Task: estimate the r²SCAN result for Al₅CuPdSr (Imm2) (remark: metallic, and in good metals electrons carry most of the heat).
Answer: bulk over shear modulus 1.48, longitudinal sound speed 5.99 km/s, transverse sound speed 3.57 km/s, mean sound speed 3.95 km/s, Debye temperature 446 K and minimum lattice thermal conductivity 1.0 W/(m K)